DFT results

PBEsol+DMFT predicts that tetragonal SrFe2P2(101) surface (#139) (t_film = 10.7 Å) has a largest local d moment surviving at long times in the paramagnet of 1.474 μ_B, a maximum short-time (τ = 0) d-shell moment of 2.079 μ_B and a quasiparticle mass enhancement of 2.683.